crystal & system & method & remark & local s spin magnetization inside the PAW sphere [electrons] & atomic p spin population (PAW sphere) [electrons] & d-orbital spin population in the atom's PAW sphere [electrons] \\
\hline
amorphous InGaZnO4 & In atom (neighbours O at 2.04, 2.07, 2.12, 2.14 and 2.20 Å; nearest metal Ga at 3.15 Å; 3.76 Å from the defect) at an O vacancy holding one H (charge 0; as H on metal; the missing O was bonded to 1 In, 2 Ga and 1 Zn; nearest metals Ga at 1.8 Å, Zn at 2.1 Å, In at 2.3 Å, Ga at 2.4 Å and In at 3.3 Å) & HSE06 on r2SCAN geometries & a learned potential made the glass; it may ionize in a larger cell; this form is never the stable one in HSE06 & 0.004 & 0.002 & 0.000 \\